First-principles data

TlGa₂(BO₃)₃ [P3̄c1, trigonal] by r2SCAN+rVV10 -> magnetic moment 0.0 μB/atom
Ba₁₂Sr₄Ca₇BeMo₈O₄₈ [Cm, monoclinic] by HSE -> magnetic moment 0.0 μB/atom
TlB₄O₆ [R3̄, rhombohedral] by r²SCAN -> magnetic moment 0.0 μB/atom
Zn2SeS [Pna21] by r²SCAN -> magnetic moment 0.0 μB/atom
barium vanadium tungsten oxide BaV₂WO₆ [Amm2, orthorhombic] by r²SCAN -> magnetic moment 0.0 μB/atom
lithium lanthanum arsenide Li₃LaAs₂ [R3̄m, rhombohedral] by r²SCAN -> magnetic moment 0.0 μB/atom
lithium lutetium nitride Li₃LuN₂ [Ia3̄, cubic] by r²SCAN -> magnetic moment 0.0 μB/atom
scandium lead boride Sc₃PbB₅ [R3̄m, rhombohedral] by r²SCAN -> magnetic moment 0.0 μB/atom